Calculated properties

At the GGA-PBEsol level, the monoclinic Sc3Hf2N4(001) surface in C2/m, monoclinic (13.4 Å film) shows a surface energy of 2.22 J/m².
At the HISS level, the double hexagonal close-packed iron monohydride(11-20) surface (3.9 Å film) (remark: doubtful: it includes the strain energy of another functional's geometry) shows a surface energy of 1.28 J/m².
According to PET-OMAD-S (machine-learned potential), the (11-20) surface of RbScHgBr6 in P312 (7.1 Å film) has a surface energy of 0.07 J/m².
At the PET-OMAD-S (machine-learned potential) level, the (10-10) surface of Sr2Au3Al6 in P-62m (13.7 Å film) shows a surface energy of 0.96 J/m².